Computed values

| compound | symmetry | system | method | remark | result |
|---|---|---|---|---|---|
| (0001) surface of ruthenium with every fcc hollow occupied by one hydrogen atom | - | S atom (in a molecule with no bond to the surface; bonded to H and C) of intact adsorbed PhSH, areal coverage of 0.99 per square nanometer | RPBE ΔSCF on r2SCAN+rVV10 geometries | its lab check passed, but had no case like this; a charge-transfer final state, so the main line may lie higher | core-level S 2p3/2 binding energy (from the Fermi level, calibrated to one measured line) 163.33 eV |
| solid Mn2(C8H6)(CO)6 (C8H6 has SMILES C1=CC2=CC=CC2=C1) | - | molecular crystal, space group P-1, 1 formula unit per primitive cell | r2SCAN-D4//rev-vdW-DF2 | the same calculation in rev-vdW-DF2 missed its lab check on differences between like compounds; melting and decomposition are ignored; this method overstates metal-organics' vapor pressures, on average over tenfold | log10 of the vapor pressure in Pa (25 °C) -2.0; log10 of the vapor pressure in Pa (75 °C) 0.8; log10 of the vapor pressure in Pa (125 °C) 2.9; log10 of the vapor pressure in Pa (175 °C) 4.5; sublimation temperature at a vapor pressure of 1 Torr 378 K |
| interstitial Si near the interface of Si4O5N2 on Si(001) | - | d = 0.3 Å into a-Si$_4$O$_5$N$_2$ (interface 1), coordination 1 N + 3 Si for charge +2 and 1 O + 2 Si for charge -2 | HSE06 | one site in one model; a metastable level; includes a wider rearrangement of the stack; the defect moves or rebonds away from this site; not converged with the cell's size; this method missed its lab check; includes rebonding | mass-weighted displacement ΔQ between the charge states (+2/+1) 6.8 amu^½ Å |
| interstitial H near the interfaces of the Hf$_{0.5}$Zr$_{0.5}$O$_2$/SiO$_2$ stack on Si(001) | - | interface 1: SiO$_2$/top Si(001) face, depth into amorphous SiO$_2$: 1.3 Å, bonded neighbors: 1 Si (charge +1), 1 Si (charge -1) | TASK | one site in one model; its rebonding leaves an atom further out short of a bond; not converged with the cell's size; its depth differs with its charge; the same calculation in HSE06 missed its lab check | transition level above valence band of Si (0/-1) 0.34 eV |
| m-HfO$_2$ | - | (Sc$_\text{Hf}$–Sc$_\text{Hf}$) defect complex, charge 0, atom: O with 1 O at 1.49 Å, 2 Hf at 2.20 Å and 1 Sc at 2.26 Å, 2.3 Å from the defect | r2SCAN ΔSCF | such values missed their lab check | initial-state part of the O 1s shift (relative to the same site in the perfect crystal) 2.77 eV |
| (101) surface of α-cristobalite SiO$_2$ with 4.9 Q³ silanols/nm² | - | band of the O-H stretch of hydrogen-bonded OH bonded to Si (one mode per cell) at the reacting site before the step O-MoOCl3* + H → O-MoOCl2* + HCl (earlier: MoOCl4 binds at O-H and loses Cl as HCl), computational cell 1.6 nm² in area | rev-vdW-DF2 | not checked against measurements | infrared intensity (per cell, field normal to the surface) 140 km/mol |
| shorted metal-ferroelectric-metal structure of Pca2_1 Hf$_{0.5}$Zr$_{0.5}$O$_2$(001) with Ti-terminated TiN(111) as top and bottom electrodes | - | 8 cation planes thick, ordered alloy, rock-salt TiN strained to fit the film, single domain, polarization counted from cubic fluorite, with Ge in place of all the outermost cations at its top interface, polarized toward the top interface | PBEsol with a finer k-mesh on r2SCAN+rVV10 geometries | the same calculation in HSE06 missed its lab check; an interface reacted | electron barrier (interface that the polarization points away from) 0.84 eV; electron barrier (interface that the polarization points toward) 1.53 eV; hole barrier (interface that the polarization points away from) 3.24 eV; hole barrier (interface that the polarization points toward) 2.55 eV |
| (0001) face of beta-Si$_3$N$_4$ bearing 6.0 NH$_2$ and 6.0 NH species per square nanometre | - | surface N atom (bonded to H and Si, and to Sb of the adsorbate; accepting an H bond from N, donating an H bond to N; level with the adsorbate-free surface's top heavy atom) beside the adsorbed product of the step N-H* + Sb(OEt)3 → N-Sb(OEt)2* + EtOH, areal coverage of 0.67 per square nanometer | r2SCAN on r2SCAN+rVV10 geometries | the product may have lower forms; less sure, as electrons probably drifted into a level that the hole pulls down | Bader charge of N (with the core hole, counting its charge) -1.46 e |
| amorphous In-Ga-Zn-O (In:Ga:Zn = 1:4:1) | - | O atom (bonded to 1 In and 2 Ga; to 1 In and 3 Ga without the defect; 2.04 Å from the defect) at an O vacancy holding two H (charge +2; as one H on metal and a hydroxyl; the missing O was bonded to 1 In, 1 Ga and 2 Zn; nearest metals Zn at 1.9 Å, Zn at 2.0 Å, Ga at 2.2 Å, In at 2.4 Å and Ga at 3.5 Å) | LAK on r2SCAN geometries | such values missed their lab check; a learned potential made the glass; the structure isn't a minimum in HSE06 | quadrupole coupling C_Q of ¹⁷O 5.18 MHz |
| zinc-blende GaP | F-43m | As on Ga's site, charge -1, spin 1/2, about C3v symmetry, nucleus: P with 4 Ga at 2.35 to 2.36 Å, 5.39 Å from the atom with the most spin, mean of 3 alike | r2SCAN on HSE06 geometries | the isotropic part lacks core polarization | isotropic ³¹P hyperfine coupling a 52.2 MHz; axial ³¹P hyperfine coupling b (A∥ = a + 2b) 2.98 MHz |
| reaction Cu(cyclo[CCHCHCHCH])(P(CH3)3)* → Cu(P(CH3)3)* + cyclo[CCHCHCHCH]* on Al-terminated θ-CuAl2(001) | - | - | optB88-vdW//rev-vdW-DF2 | this method puts whole depositions too far uphill | reaction energy (each species adsorbed separately) -0.71 eV |
| RhAl | Pm-3m, cubic | vacancy-mediated silver diffusion, Rh-site substitutional–vacancy pair, vacancy also on the Rh site | r²SCAN | not checked against measurements; an upper bound; activation energies built on it missed their lab check | migration barrier (in all three dimensions) 3.50 eV; top of the highest hop in which the guest moves (above the lowest guest-vacancy pair) 2.30 eV |
| hydroxylated monoclinic ZrO$_2$(-111) with 4.5 bridging OH/nm² | - | reaction O-H* + ZrBr4 → O-ZrBr3* + HBr (first ligand exchange), slab model with a 1.33 nm² lateral cell | rev-vdW-DF2//r2SCAN+rVV10 | r2SCAN+rVV10 missed its lab check on barriers | activation barrier (from the adsorbed state) 0.70 eV; transition-state energy (relative to the separated reactants) -1.90 eV; reverse barrier (from an intermediate) 0.90 eV; overall barrier (largest rise from any state to a later one, desorption included) 1.19 eV |
| indium zinc oxide (amorphous, 2 In per 1 Zn) | - | In atom (with a share of the trapped electrons; neighbours O at 2.11, 2.16, 2.23 and 2.54 Å; nearest metal In at 2.87 Å; 1.7 Å from the defect) at an O vacancy (charge 0; the missing O was bonded to 3 In; nearest metals In at 1.7 Å, In at 2.1 Å, In at 3.4 Å, In at 3.6 Å and In at 3.8 Å) | r²SCAN | a learned potential made the glass; it may ionize in a larger cell | gain of s electrons in the atom's sphere (relative to the same atom without the defect) 0.16 |
| formation of CuH(CH$_3$O)(acac) from Cu(acac) and CH$_3$OH via gas-phase oxidative addition | - | acac: acetylacetonate | ωB97M-V//ωB97X-D3(BJ) | - | Eckart tunneling factor at the highest transition state (100 °C) 1; Eckart tunneling factor at the highest transition state (200 °C) 1; Eckart tunneling factor at the highest transition state (300 °C) 1; Eckart tunneling factor at the highest transition state (400 °C) 1 |
| beta-Ga$_2$O$_3$ | - | point defect Li$_\text{Ga}$, charge 0, spin 1, on the Ga site with 4 O at a mean 1.84 Å, about C1 symmetry, nucleus: O with 3 Ga at 1.85 to 1.93 Å, 2.72 Å from the atom with the most spin | HSE06 | - | net p spin on the atom (in its PAW sphere) 0.037 electrons |
| clean Ge(001)-2×1 with −3.0% in-plane biaxial strain | - | neutral Bi atom on Ge's site, slab model with a 1.20 nm² lateral cell | RPBE//r2SCAN+rVV10 | r2SCAN+rVV10 missed its lab check | segregation energy from the ninth atomic layer to the second atomic layer (negative if favourable) -1.26 eV; segregation energy from the ninth atomic layer to the third atomic layer (between the dimer rows) (negative if favourable) -0.39 eV; segregation energy from the ninth atomic layer to the fourth atomic layer (between the dimer rows) (negative if favourable) -0.34 eV; segregation energy from the ninth atomic layer to the fourth atomic layer (under a dimer row) (negative if favourable) -0.29 eV; segregation energy from the ninth atomic layer to the sixth atomic layer (negative if favourable) -0.14 eV |
| diamond (C) | - | (O$_\text{C}$–B$_\text{C}$) defect complex, charge 0, spin 1/2, about Cs symmetry, nucleus: B with 3 C at 1.56 to 1.58 Å and 1 O at 1.58 Å, part of the defect, 2.81 Å from the atom with the most spin | DD-PBE0 on HSE06 geometries | - | isotropic ¹¹B hyperfine coupling a 0.21 MHz; axial ¹¹B hyperfine coupling b (A∥ = a + 2b) 1.18 MHz; quadrupole coupling eQVzz/h of ¹¹B 3.52 MHz; net spin on the atom (in its Voronoi cell) 0.003 electrons |
| intermediate in the formation of Nb(OH)4Cl and HCl from Nb(OH)3Cl2 and H2O by vapor-phase protonolysis | - | spin multiplicity 1, reacting bonds limited to the existing H-O and the new Nb-O | r2SCAN-D4//ωB97X-D3(BJ) | not checked against measurements | enthalpy at 298 K relative to the separated reactants -16.0 kJ/mol |
| (01-12) CrF$_3$ at the fivefold site | - | reaction Cr* + 3 F* + 3 CH4(g) → Cr vacancy + Cr(CH3)3(g) + 3 HF(g) at a top Cr atom (originally bonded to 5 F), periodic surface cell, 1.27 nm² in area | r2SCAN+rVV10 | this method missed its lab check on which materials etch; includes a rearrangement of the surface | overall reaction energy per atom removed 11.25 eV |
| a layer of atomic O on the Al/Co-terminated CoAl(110) surface | - | 4.4 O atoms/nm² | RPBE on rescaled rev-vdW-DF2 geometries | the same calculation in rev-vdW-DF2 missed its lab check on pure metals | mean adsorption energy per O atom (O taken from gaseous H2O minus H2, negative if exothermic) -0.65 eV |
| a single Sb adatom at an A step (with a square microfacet) of Rh(111) | - | - | transition-state theory on RPBE with PBEsol's prefactor | the same calculation in r2SCAN+rVV10 missed its lab check on barriers | rate per path of hopping on the terrace (25 °C) 6.3e+08 s⁻¹; rate per path of hopping on the terrace (100 °C) 3.2e+09 s⁻¹; rate per path of hopping on the terrace (250 °C) 2e+10 s⁻¹; rate per path of hopping on the terrace (400 °C) 5.6e+10 s⁻¹ |
| first transition structure for hydrolytic scission of the Ge-O bond of Ge(OH)$_3$-OGe(OH)$_3$, a molecular model of GeO$_2$, in water | - | 2 further explicit waters, in pure water, associative path; at this point: Ge-O forms | B3LYP-D4/C-PCM | - | Ge-O distance (bond to the leaving group) 1.763 Å; magnitude of the imaginary frequency 43 cm-1; Ge-O distance (forming bond) 2.597 Å; angle between the forming bond and the bond to the leaving group 79 degrees |
| C-substituted GaSb (F-43m, Sb-site dopant fraction 6.25%, dopant concentration 1.1×10²¹ cm⁻³) | - | without spin-orbit coupling, r2SCAN+rVV10 cell size and shape kept as before doping, periodically spaced neutral dopants | LAK on r2SCAN geometries | the same calculation in HSE06 missed its lab check | rise of the absorption edge 0.159 eV; optical effective mass of the holes 0.376 m_e; unscreened plasma energy 2.01 eV |
| amorphous phase of GeSe | - | one H2 molecule, lowest-energy interstitial site of one cell, centre 2.91 Å from the nearest pristine host atom, shortest contact with the host H···Se 2.75 Å, static configuration | r2SCAN+rVV10 | a learned potential made the glass | harmonic wavenumber of the guest with the glass held still (highest mode) 4290 cm-1; harmonic wavenumber of the guest with the glass held still (2nd highest mode) 380 cm-1; harmonic wavenumber of the guest with the glass held still (3rd highest mode) 290 cm-1; harmonic wavenumber of the guest with the glass held still (4th highest mode) 250 cm-1; harmonic wavenumber of the guest with the glass held still (5th highest mode) 240 cm-1; harmonic wavenumber of the guest with the glass held still (6th highest mode) 140 cm-1 |
| Pd$_2$Al$_3$ | P-3m1, trigonal | free-standing (11-20) slab, 0.63 nm thick,, thickness of 3 atomic planes | r²SCAN | not checked against measurements | excess energy over the bulk crystal (0 K) 0.467 eV/atom; excess energy per nominal surface area (0 K) 1.49 J/m² |
| wurtzite AlN | P63mc | Ta on Al's site, charge +1, 1 unpaired electron, no free-carrier scattering, 1e20 defects/cm³, 300 K, relaxation-time approximation | PBEsol (partly with r2SCAN force constants) + T-matrix and Boltzmann transport | the same calculation in r2SCAN missed its lab check on dopants that give free carriers; the defect's scattering is probably a little low; leaves out scattering by the defect's spin or reorientation; from a small supercell, whose images affect the defect strongly; the force constants are rough; sensitive to a small gap between the defect's levels | phonon frequency (below which 50% of the heat is carried) 7.0 THz; phonon mean free path (below which 50% of the heat is carried) 41 nm |
| dissociation step HCp(ad) → Cp(ad) + H(ad) on the Al/Ru termination of RuAl(110) | - | - | harmonic transition-state theory on optB88-vdW//rev-vdW-DF2 | the same calculation in rev-vdW-DF2 missed its lab check on barriers | log10 of the forward rate constant in s⁻¹ (200 °C) 7.6; log10 of the forward rate constant in s⁻¹ (300 °C) 8.5; log10 of the forward rate constant in s⁻¹ (400 °C) 9.2; log10 of the backward rate constant in s⁻¹ (300 °C, per site at unit coverages) 5.1; log10 of the reaction probability per collision from the gas (300 °C) 0.0 |
| bare wurtzite ZnO(10-10) | - | ordered monolayer of the carboxylic acid C7H6O2 (R-COOH → RCOO* + H*, R = phenyl, H* on a surface anion), 3.98 molecules per nm², 2 per cell | optB88-vdW on rev-vdW-DF2 geometries | not checked against measurements | reaction energy per molecule (from the uncoated surface and the gas, negative if favourable) -2.63 eV |
| Al on a Si site at the Si-terminated NiSi$_2$(111)/O-terminated α-quartz SiO$_2$(0001) coincidence interface | - | solute substitution for Si at a distance of 3.6 Å from the interface plane, one solute per 0.88 nm², 7:4 surface-cell coincidence, 19.1° rotation, strain on SiO$_2$ 2.4% and 2.4% | r²SCAN | not checked against measurements; an idealized interface, with no sites tried inside the SiO2; the partner has distorted | segregation energy from a substitutional site in bulk NiSi2 (negative if bound) 0.41 eV |
| cubic BAs | F-43m, cubic | (Si$_\text{B}$–As$_\text{B}$) defect complex, ground-state configuration in each charge state | HSE06 | the pair may not be bound; not checked against measurements | relaxation volume (charge +1, Fermi level at the valence band top) 31.6 Å³; relaxation volume (charge +1, Fermi level at the conduction band bottom) 30.5 Å³; slope of the formation energy with tensile biaxial strain in the (001) plane (charge +1, Fermi level at the valence band top, minimum over orientations) -455 meV/%; slope of the formation energy with tensile biaxial strain in the (001) plane (charge +1, Fermi level at the valence band top, maximum over orientations) -402 meV/%; slope of the formation energy with tensile strain under uniaxial stress along [110] (charge +1, Fermi level at the valence band top, minimum over orientations) -261 meV/%; slope of the formation energy with tensile strain under uniaxial stress along [110] (charge +1, Fermi level at the valence band top, maximum over orientations) -186 meV/% |
| zinc-blende ZnSe | F-43m | Li on Zn's site next to a vacancy of Zn, charge -1, atom: Se with 1 Se at 2.43 Å and 2 Zn at 2.49 Å, 1.9 Å from the defect | r²SCAN | - | Bader charge of Se (ground state) -0.38 e; change in the Bader charge of Se (from the perfect crystal) 0.42 e |